r²SCAN+rVV10 predicts that the reaction Si-O + H2S → Si-SH + H-O of one molecule with one Si-O bond in borophosphosilicate glass with three B and two P to 14 Si (modelled as Si28B6P4O75) (at one 1.62 Å bond picked for a low transition state, with the attacked Si bonded to 4 O, and the leaving O to 2 Si at an angle of 144° to the bond, with the molecule beside it, before it reacts) (remark: the glass is a bond-switching model) has a distance from the attacked Si to the leaving O of 1.62 Å, a distance from the attacked Si to the molecule's S of 3.92 Å, a distance from the molecule's S to the transferred H of 1.34 Å and a distance from the leaving O to the transferred H of 3.49 Å.

r²SCAN+rVV10 predicts that the reaction Si-O + HCl → Si-Cl + H-O of one molecule with one Si-O bond in amorphous Si$_{44}$O$_{66}$ (SiOₓ, x = 1.5) (at one 1.63 Å bond picked as typical, with the attacked Si bonded to 3 O and 1 Si, and the leaving O to 2 Si at an angle of 146° to the bond, at the transition state) (remark: the glass is a bond-switching model; the attacked bond doesn't fully break) has a distance from the attacked Si to the leaving O of 1.87 Å, a distance from the attacked Si to the molecule's Cl of 2.54 Å, a distance from the molecule's Cl to the transferred H of 2.60 Å and a distance from the leaving O to the transferred H of 0.98 Å.

r²SCAN+rVV10 predicts that the reaction Si-O + H2 → Si-H + H-O of one molecule with one Si-O bond in a-Hf$_{2}$Si$_{2}$O$_{5}$N$_{2}$ (at one 1.61 Å bond picked for a low transition state, with the attacked Si bonded to 3 O and 1 N, and the leaving O to 1 Si and 1 Hf at an angle of 97° to the bond, in the product) (remark: a learned potential made the glass; other bonds change too; the attacked bond doesn't fully break) has a distance from the attacked Si to the leaving O of 1.64 Å, a distance from the attacked Si to the molecule's attacking H of 1.84 Å, a distance from the molecule's attacking H to the transferred H of 2.01 Å and a distance from the leaving O to the transferred H of 0.97 Å.